DFT results

Within r2SCAN+rVV10, CuNb4Te2Se6 [C2/m] (remark: the magnetic order is undecided) is found to have a largest atomic moment of 0.21 μB, a magnetisation of 0.00 T, a size of the spin polarisation at Fermi level of 0.00 % and a lead of parallel spins over the best other order of -4 meV per magnetic atom.
CuGePSe [R3m] was studied in r2SCAN+rVV10, where its formation energy equals -0.19 eV per atom.